Simulation summary

Crystal; Space group; Functional; Arithmetic mean of the Voigt and Reuss shear moduli [GPa]; Hill-averaged Young's modulus [GPa]; Highest Γ-point phonon frequency of the simulation cell [cm-1]; Mixing energy relative to ZrTiSi4 and ZrTaSi4 in the Amm2 structure [meV per atom]
Zr2TaTiSi8; Cm; MACE-MPA-0 (machine-learned potential); 102.5; 251.3; 420.3; -5.758